{"formula": "4H-SiC", "sg": "P63mc", "case": "As on Si's site next to interstitial N, 4H polytype, charge +1, spin 1/2, on the quasi-cubic site of Si, about C1 symmetry, nucleus: C with 4 Si at 1.85 to 1.90 Å, 2.76 Å from the atom with the most spin", "xc": "DFT-HSE06", "principal ¹³C hyperfine coupling constant of smallest magnitude [MHz]": 13.8, "¹³C hyperfine tensor eigenvalue with the second-largest absolute value [MHz]": 13.9, "principal ¹³C hyperfine coupling constant of largest magnitude [MHz]": 21.7, "core contribution to A_iso(¹³C) [MHz]": -2.02}